First-principles data

ωB97X-D3(BJ) predicts that the gas-phase silylation Mo((CH3)3CN)2(N(CH3)2)2 + SiH4 → Mo((CH3)3CN)2(N(CH3)2)(SiH3) + HN(CH3)2 has a new Mo–Si bond length in the first product of 2.52 Å, a Mayer bond index for the Mo-Si bond formed in the first product of 0.92, a Mo Hirshfeld charge (first product) of 0.61 e, a length of the newly formed H–N bond in the second product of 1.01 Å and a Mayer bond order (MBO) of the newly formed H–N bond in the second product of 0.98.
HSE06 (partly with r2SCAN force constants) + T-matrix and Boltzmann transport predicts that P on O's site in wurtzite ZnO (P63mc) (charge -1, no free-carrier scattering, 1e20 defects/cm³, averaged over directions) (remark: the same calculation in r2SCAN missed its lab check on dopants that give free carriers; the defect's scattering is probably a little low; the change in the bonds probably reaches beyond the atoms calculated) has a lattice thermal conductivity suppression (1 − κL/κL,0) at 300 K of 31 % and a defect-induced thermal resistivity at 300 K of 8.2 m K/kW.